With r²SCAN+rVV10//rev-vdW-DF2, we obtain for the reaction PtCl2(CO)2* → PtCl2(CO)* + CO* on Si-terminated PtSi(011) (axes b < a < c) precovered with 5.7 Cl per nm² (1.58 nm² cell) (remark: the same calculation in rev-vdW-DF2 missed its lab check on clean surfaces' barriers; the saddle has no imaginary mode on a rigid slab; the surface itself rearranges; the layer rearranges into a higher form than its reference, and a lower one may exist; it binds differently on the clean surface; the clean surface's value is doubtful) a change in transition-state energy from the clean surface, with both energies relative to the gas of 2.75 eV.

With rev-vdW-DF2, we obtain for the reaction Ir(Me-amd)(CO)2* → Ir(CH3NC(CH3)NCH2)(CO)2* + H* on Ir(111) precovered with 6.2 CN per nm² (1.61 nm² cell, Me-amd: N,N'-dimethylacetamidinate) (remark: this method missed its lab check on clean surfaces' barriers; the layer rearranges into a higher form than its reference, and a lower one may exist; the search may have missed a lower arrangement of the layer; it binds differently on the clean surface; the clean surface's cell may differ in width; the top lies below the separated reactants or products) a change in transition-state energy from the clean surface, with both energies relative to the gas of 0.08 eV.

With optB88-vdW//rev-vdW-DF2, we obtain for the reaction IrF6* + Si* → IrF5* + SiF* on Si-terminated IrSi(011) (axes b < a < c) precovered with 7.6 Si per nm² (1.57 nm² cell) (remark: the same calculation in rev-vdW-DF2 missed its lab check on clean surfaces' barriers; the surface itself rearranges; the clean surface's value is doubtful; only an estimate, as no saddle converged; it binds differently on the clean surface; the top lies below the separated reactants or products) a change in transition-state energy from the clean surface, with both energies relative to the gas of -1.97 eV.

With r²SCAN+rVV10//rev-vdW-DF2, we obtain for the reaction Mo(C6H6)(CO)3* + O* → Mo(CO)3* + cyclo[CH(O)CHCHCHCHCH]* on Mo(110) precovered with 9.1 O per nm² (1.75 nm² cell) (remark: the same calculation in rev-vdW-DF2 missed its lab check on clean surfaces' barriers; the path's real top is probably higher; only an estimate, as no saddle converged; the clean surface's cell may differ in width; the clean surface's value is doubtful) a change in transition-state energy from the clean surface, with both energies relative to the gas of 2.29 eV.

Calculations on the reaction Ru(cymene)(tmm)* → Ru(CH2C(CH)CH2)(cymene)* + H* on Ru(0001) precovered with 7.5 O per nm² (1.59 nm² cell, cymene: p-cymene, tmm: trimethylenemethane) with optB88-vdW//rev-vdW-DF2 (remark: the same calculation in rev-vdW-DF2 missed its lab check on clean surfaces' barriers; the clean surface's value is doubtful) yield a change in transition-state energy from the clean surface, with both energies relative to the gas of 0.05 eV.

With r²SCAN+rVV10//rev-vdW-DF2, we obtain for SiH2Cl2(ads) → SiH2Cl(ads) + Cl(ads) on NbSi2(10-12) (Si termination, F precoverage 16.3 nm⁻²) (1.53 nm² cell) (remark: the same calculation in rev-vdW-DF2 missed its lab check on clean surfaces' barriers; the layer has a lower arrangement that the search missed; the barrier may be far too high, as the path may not begin at the reactant's lowest pose; the surface itself rearranges; counts from the reactant's rearranged layer; the top may be too high, as its layer is in a higher form than the reactant's; may include a further rebuilding of the surface; it binds differently on the clean surface) a change in transition-state energy from the clean surface, with both energies relative to the gas of 6.27 eV.

Calculations on the reaction ScCp2Cl* → ScCp2* + Cl* on Al/Sc-terminated Al3Sc(111) precovered with 6.9 CH3 per nm² (2.03 nm² cell) with optB88-vdW//rev-vdW-DF2 (remark: the same calculation in rev-vdW-DF2 missed its lab check on clean surfaces' barriers; it binds differently on the clean surface) yield a change in transition-state energy from the clean surface, with both energies relative to the gas of 1.31 eV.

With optB88-vdW//rev-vdW-DF2, we obtain for the reaction Cu(P(CH3)3)(Cp)* → Cu(Cp)* + P(CH3)3* on Al-terminated θ-CuAl2(001) precovered with 6.0 C2H5 per nm² (1.83 nm² cell) (remark: the same calculation in rev-vdW-DF2 missed its lab check on clean surfaces' barriers; the surface itself rearranges; the layer rearranges into a higher form than its reference, and a lower one may exist; the search may have missed a lower arrangement of the layer; getting through the layer probably has a higher barrier; it binds differently on the clean surface) a change in transition-state energy from the clean surface, with both energies relative to the gas of 2.55 eV.

Calculations on the reaction Rh(EtCp)(cod)* → Rh(EtCp)* + cod* on Rh(111) precovered with 5.7 NH per nm² (1.57 nm² cell, cod: 1,5-cyclooctadiene) with r²SCAN+rVV10//rev-vdW-DF2 (remark: the same calculation in rev-vdW-DF2 missed its lab check on clean surfaces' barriers; the barrier may be too high, as the path starts above the reactants' lowest state; the energy of spin polarization is rev-vdW-DF2's; DFT didn't follow the whole path; the slab's lower magnetic state isn't used; it binds differently on the clean surface; the clean surface's value is doubtful) yield a change in transition-state energy from the clean surface, with both energies relative to the gas of 1.81 eV.

Calculations on SiH2Cl2* → SiHCl2* + H* on CoSi(100) (Co/Si-terminated) with 1.3 nm⁻² of preadsorbed N,N'-diisopropylacetamidinate (1.56 nm² cell, iPr-amd: N,N'-diisopropylacetamidinate) with rev-vdW-DF2 (remark: this method missed its lab check on clean surfaces' barriers; the clean surface's value is doubtful; the clean surface's cell may differ in width) yield a change in transition-state energy from the clean surface, with both energies relative to the gas of -0.16 eV.

With rev-vdW-DF2, we obtain for the reaction W(CH3)* → W* + CH3* on Si-terminated tetragonal WSi2(112) precovered with 14.5 Si per nm² (1.24 nm² cell) (remark: this method missed its lab check on clean surfaces' barriers; the search may have missed a lower arrangement of the layer) a change in transition-state energy from the clean surface, with both energies relative to the gas of 0.33 eV.

With r²SCAN+rVV10//rev-vdW-DF2, we obtain for the surface reaction SiH3CH3_ad → SiH2CH3_ad + H_ad on Si-terminated MoSi2(112) (tetragonal phase) in the presence of 5.6 coadsorbed I per nm² (1.24 nm² cell) (remark: the same calculation in rev-vdW-DF2 missed its lab check on clean surfaces' barriers; the barrier may be far too high, as the path may not begin at the reactant's lowest pose; the surface itself rearranges; the layer rearranges into a higher form than its reference, and a lower one may exist; the search may have missed a lower arrangement of the layer; it binds differently on the clean surface) a change in transition-state energy from the clean surface, with both energies relative to the gas of 0.64 eV.